Simulation summary

the aqueous cleavage of the Si-H bond of Si(SiH3)3-H (a cluster model of silicon) by water (helped by ethylenediamine), 3 further explicit waters, etchant at 1 mol/L, associative path by ωB97M-V/C-PCM//B3LYP-D4 (remark: this method missed its lab check) → largest free energy barrier at 25 °C measured from the reactants or any preceding minimum 91.3 kJ mol⁻¹, log10 of the per-bond transition state theory rate in s⁻¹ at 25 °C in 1 M etchant -3.2